Simulation summary

compound  space group  method  result
Nb6Mo5Rh  Immm  DFT (r2SCAN)  unscreened Drude plasma frequency ħω_p 5.45 eV; minimum Drude plasma frequency over polarization directions 5.15 eV; energy of the lowest plasmon mode 10.81 eV; plasmonic quality factor −ε1/ε2 at 633 nm 0.34; solar absorptance of an opaque sample 33 %; light transmittance τv of a 10 nm layer 16 %
In1 Ir4 Ti5  #123  DFT (r2SCAN)  imaginary part of the dielectric constant due to interband transitions at 3 eV 22; imaginary part of the dielectric constant due to interband transitions at 5 eV 15
Ga3 Si1 Sr4  #25  DFT (r2SCAN)  bulk modulus B0 35 GPa
Al2 Au5 Sn2  #2  DFT (r2SCAN)  real part of the relative permittivity at 633 nm -16; imaginary part of the dielectric function at 633 nm 21
Cu2 Na2 O6 Te1  #12  r2SCAN shifted to the HSE06 gap  c-axis refractive index at 589 nm 1.72; refractive index along a* (λ = 589 nm) 1.85; index of refraction along b at a wavelength of 589 nm 2.06
As1 Br5 Rb2  #107  r2SCAN + SOC  valence-band spin splitting Δv 26 meV; k-linear spin-splitting coefficient of the valence band 0.23 eV Å; spin splitting ΔCB 0.00 meV; spin-splitting coefficient αCB 0.11 eV Å
Ag1 As1 Se2  #166  DFT (r2SCAN)  me* 0.16 m_0
Ca1 I3 Li1  #11  r2SCAN+rVV10  single-crystal elastic constant C44 9.6 GPa; single-crystal elastic constant C55 3.5 GPa; single-crystal elastic constant C66 6.2 GPa; single-crystal elastic constant C15 -4.7 GPa; single-crystal elastic constant C25 -1.0 GPa; single-crystal elastic constant C35 0.7 GPa
Ba1 O7 Si2 V1  #63  r2SCAN+U shifted to the HSE06 gap  photon energy hν at the 1 per micron onset of direct absorption 5.50 eV; calculated absorption threshold measured from the band-gap energy 1.02 eV; photon energy hν at the 10 per micron onset of direct absorption 7.23 eV; 589 nm absorption coefficient due to k-conserving transitions 0.00 per μm; ideal PCE at 0.5 μm absorber thickness (direct transitions only) 0.0 %
Au1 Nb1 Rb2 S4  #70  r2SCAN+rVV10  mh* along c 0.90 m_0; hole mass along the a-axis 1.0 m_0; b-axis hole mass mh,b 3.2 m_0
F6 Mg1 Rb2 Zn1  #225  DFT (r2SCAN)  m*_DOS (electrons) 0.52 m_0; effective conduction band density of states (300 K) 9.3e+18 cm^-3; ΔE to next CB 3.50 eV; mh* 11 m_0; valence band DOS mass 28 m_0; Nv at 300 K 3.7e+21 cm^-3
Al1 Ca3 Ga1 Ge2  #44  DFT (r2SCAN)  magnitude of the Al quadrupole coupling constant 4.29 MHz; highest nuclear quadrupole resonance frequency of aluminum 1.16 MHz
Ba2Sn2Sb2P  C2/m  r2SCAN+rVV10  barium 5d density of states at the Fermi energy per eV per barium atom 0.11; tin 5s density of states at the Fermi energy per eV per tin atom 0.083; tin 5p density of states at the Fermi energy per eV per tin atom 0.15; antimony 5s density of states at the Fermi energy per eV per antimony atom 0.009; antimony 5p density of states at the Fermi energy per eV per antimony atom 0.44; phosphorus 3p density of states at the Fermi energy per eV per phosphorus atom 0.23
Br6 In1 Sm1 Sr1  #163  r2SCAN+rVV10  minimum samarium–bromine bond distance d_min 2.86 Å; minimum strontium–bromine bond distance d_min 3.03 Å; minimum indium–bromine bond distance d_min 3.26 Å
Co1 Fe2 O9 Sr3  #12  hybrid DFT (HSE06)  calculated energy band gap 0.0 eV
Ag2 Cs2 S4 Zr1  #21  r2SCAN+rVV10  Cs 5p orbital occupancy per atom 6.0; centroid of the occupied Cs 5p PDOS (E_VBM = 0) -8.14 eV; Ag 4d orbital occupancy per atom 9.8; centroid of the occupied Ag 4d PDOS (E_VBM = 0) -3.33 eV; Zr 4d orbital occupancy per atom 2.9; S 3p orbital occupancy per atom 4.9